La2MgO2Se2 (P42/nmc) | r²SCAN+rVV10 | net spin moment 0.00 μ_B/atom
Be2Sn3Se3S3Br4 (P2/m) | DFT (r2SCAN) | ε_∞ (r2SCAN) 4.37
BaCN2 (R3c) | DFT (r2SCAN) | ΔH_f -0.89 eV per atom; vs measured: BaCN2 (phase not stated): formation enthalpy = -63.6 kcal/mol (298 K)
(112) TiGeSb surface (P4/nmm) | DFT (r2SCAN) | work function Φ 4.53 eV